* tetragonal PbSn4S5 (I4, #79): HSE06 hybrid DFT (remark: doubtful: the cells may differ in a second way, such as a distortion that only some of them made, so their differences needn't come from the stated change) calculated E_gap 0.54 eV
* triclinic Cu4Zn2Ge2S4TeSe3 (P1, #1): PET-OMAD-S (machine-learned potential) formation energy per atom -0.38 eV/atom
* RuCuZn2 (R-3m): SevenNet-l3i5 (machine-learned potential) atomic volume 13.8 Å³ per atom
* Ti3CrTe8 (R-3m), neutral Te vacancy (next to 1 Cr and 2 Ti), 24-atom cell: PBEsol+DMFT max. long-lived d moment (PM state) 3.951 μB, maximum short-time (τ = 0) d-shell moment 4.087 μB
* Ba8Te2SeSI4 (Immm): DFT-LDA (remark: doubtful: it includes the strain energy of another functional's geometry) mixing enthalpy with respect to Cmmm Ba4TeSI2 and Cmmm Ba4TeSeI2 0.668 meV/atom
* Ba2YB2O6Cl (P21/m), neutral Ba vacancy (11-fold site), 48-atom cell: r2SCAN meta-GGA total spin magnetic moment of the cell 2 μB, maximum spin magnetic moment on a single atom 0.248 μB
* rhombohedral Fe2O3 (R-3c, #167), Be incorporated on the Fe sublattice, 12.5% Be: TM DOS near E_F (about ±0.4 eV) 0.463 states/eV per atom, near-E_F spin polarization -70.46 %, total spin magnetic moment of the cell 12 μB, maximum spin magnetic moment on a single atom 3.781 μB
* trigonal CrAlF6 (P-31c, #163), Zn incorporated on the Al sublattice, 1 in 6: PBEsol+DMFT max. long-lived d moment (PM state) 2.890 μB, maximum short-time (τ = 0) d-shell moment 2.988 μB